We ran r2SCAN on La2Y2Sn2O (space group I4/mmm) and found that its single-crystal elastic constant C11 is 135 GPa, its single-crystal elastic constant C12 is 53.7 GPa, its single-crystal elastic constant C13 is 40.2 GPa, its single-crystal elastic constant C33 is 103 GPa, its single-crystal elastic constant C44 is 32.0 GPa and its single-crystal elastic constant C66 is 67.2 GPa.
We ran r2SCAN on Na3Y(BO3)2 (space group P21/c) and found that its single-crystal elastic constant C46 is -8.8 GPa.
When C9H6DyN3O7 (space group No. 2) is calculated with r²SCAN+rVV10, the single-crystal elastic constant C24 is -20.9 GPa, the single-crystal elastic constant C25 is 1.2 GPa, the single-crystal elastic constant C26 is -8.3 GPa, the single-crystal elastic constant C34 is -13.1 GPa, the single-crystal elastic constant C35 is 12.8 GPa and the single-crystal elastic constant C36 is -0.6 GPa.
We ran r2SCAN on Ni2Mg5Sr (space group No. 71) and found that its single-crystal elastic constant C44 is 16.5 GPa, its single-crystal elastic constant C55 is 27.7 GPa and its single-crystal elastic constant C66 is 32.9 GPa.